Computed values

transition-state theory on r²SCAN-D4//PBE0-D3(BJ) run on gas-phase reaction BCl2(StBu) → BCl2(SH) + Me2C=CH2 (remark: not checked against measurements) finished: decadic logarithm of k∞ in s⁻¹ at a temperature of 200 °C = -6.0, decadic logarithm of k∞ in s⁻¹ at a temperature of 300 °C = -2.4, decadic logarithm of k∞ in s⁻¹ at a temperature of 400 °C = 0.1
transition-state theory on ωB97M(2)//PBE0-D3(BJ) run on gas-phase reaction AlCl2(NHtBu) → AlCl2(NH2) + Me2C=CH2 (remark: not checked against measurements) finished: decadic logarithm of k∞ in s⁻¹ at a temperature of 200 °C = -19.9, decadic logarithm of k∞ in s⁻¹ at a temperature of 300 °C = -13.9, decadic logarithm of k∞ in s⁻¹ at a temperature of 400 °C = -9.7
transition-state theory on ωB97M(2)//PBE0-D3(BJ) run on gas-phase reaction ZnMe(NHEt) → ZnHMe + HN=CHMe (remark: not checked against measurements) finished: decadic logarithm of k∞ in s⁻¹ at a temperature of 200 °C = -6.1, decadic logarithm of k∞ in s⁻¹ at a temperature of 300 °C = -2.7, decadic logarithm of k∞ in s⁻¹ at a temperature of 400 °C = -0.3
transition-state theory on PBE0-D3(BJ) run on gas-phase reaction SiH3(StBu) → SiH2 + tBuSH (remark: not checked against measurements; the saddle lies below the separated products) finished: decadic logarithm of k∞ in s⁻¹ at a temperature of 200 °C = -13.8, decadic logarithm of k∞ in s⁻¹ at a temperature of 300 °C = -8.6, decadic logarithm of k∞ in s⁻¹ at a temperature of 400 °C = -5.3
transition-state theory on CCSD(T)//PBE0-D3(BJ) run on the gas-phase reaction Zr(vinyl)(OMe)3 → ZrH(OMe)3 + C2H2 (remark: not checked against measurements) finished: decadic logarithm of k∞ in s⁻¹ at a temperature of 200 °C = -8.4, decadic logarithm of k∞ in s⁻¹ at a temperature of 300 °C = -4.5, decadic logarithm of k∞ in s⁻¹ at a temperature of 400 °C = -1.8
transition-state theory on ωB97M(2)//PBE0-D3(BJ) run on gas-phase reaction ZrCl3(NMe2) → ZrHCl3 + MeN=CH2 (remark: not checked against measurements; the saddle lies below the separated products) finished: decadic logarithm of k∞ in s⁻¹ at a temperature of 200 °C = -8.1, decadic logarithm of k∞ in s⁻¹ at a temperature of 300 °C = -4.3, decadic logarithm of k∞ in s⁻¹ at a temperature of 400 °C = -1.7
transition-state theory on PBE0-D3(BJ) run on gas-phase reaction Bi(NiPr2)3 → Bi(NHiPr)(NiPr2)2 + propene (remark: not checked against measurements) finished: decadic logarithm of k∞ in s⁻¹ at a temperature of 200 °C = -12.2, decadic logarithm of k∞ in s⁻¹ at a temperature of 300 °C = -7.7, decadic logarithm of k∞ in s⁻¹ at a temperature of 400 °C = -4.5
transition-state theory on r²SCAN-D4//PBE0-D3(BJ) run on gas-phase reaction Zr(NMe2)(OMe)3 → ZrH(OMe)3 + MeN=CH2 (remark: not checked against measurements; the saddle lies below the separated products) finished: decadic logarithm of k∞ in s⁻¹ at a temperature of 200 °C = -5.7, decadic logarithm of k∞ in s⁻¹ at a temperature of 300 °C = -2.4, decadic logarithm of k∞ in s⁻¹ at a temperature of 400 °C = -0.2